Calculated properties

HISS gives the (110) surface of Mg3RhCu2 (P4/mmm) (4.4 Å film) a WF of 3.39 eV. PBEsol predicts that the (001) surface plane of Ti2TaSi6 (titanium tantalum silicide) (C222) (13.1 Å thin film) has a WF of 3.91 eV. HSE06 predicts that the (001) surface of LaFeAl4 (Pmma) (13.8 Å film) has a WF of 3.05 eV. PBEsol gives the (001) surface of HfCrAl4 (Pmma) (6.6 Å film) a WF of 4.40 eV. HSE12s predicts that the intermetallic La6In2Al (10-10) surface (P-62m) (21.9 Å thin film) has a WF of 2.67 eV. r2SCAN+D3(BJ) predicts that the intermetallic HfNbIn (110) surface (I4mm) (17.5 Å thin film) has a WF of 4.49 eV. PBEsol gives the intermetallic CaSc4Ga5 (101) surface (P4/mmm) (9.9 Å thin film) a WF of 3.56 eV. PBEsol predicts that the intermetallic Ag4Zn2Ga5 (001) surface (C2/m) (6.3 Å thin film) has a WF of 4.43 eV. PBEsol predicts that the (110) surface of Rb4Hg2O (C2/m) (8.2 Å film) has a WF of 1.91 eV. HSE12s predicts that the intermetallic LaRhSn2 (100) surface (Cmcm) (6.8 Å thin film) has a WF of 3.70 eV. N12 gives a slab cut parallel to the (100) plane of intermetallic TaGa2Al (approximately 11 Å in thickness, {110}-oriented with respect to the parent tetragonal axes) a WF of 4.01 eV. r2SCAN+D3(BJ) gives the intermetallic BaSrPt (11-20) surface (P3m1) (11.0 Å thin film) a WF of 2.42 eV. MGGAC gives a slab cut parallel to the (0001) plane of intermetallic NbAu4 (~12 Å slab cut parallel to {111} of the cubic parent structure, with Ni occupying the outermost Au sites) (remark: doubtful) a WF of 4.00 eV. r2SCAN predicts that a slab cut parallel to the (11-20) plane of intermetallic Ag5Al (~9 Å slab cut parallel to {110} of the cubic parent structure, with Cd occupying the outermost Ag sites) has a WF of 4.03 eV. vdW-DF3-opt2 predicts that the intermetallic Nb5In2 (001) surface (C2/m) (14.7 Å thin film) has a WF of 4.10 eV. HSE06 gives the (010) surface of ZrMo2B4 (Immm) (8.2 Å film) a WF of 4.54 eV.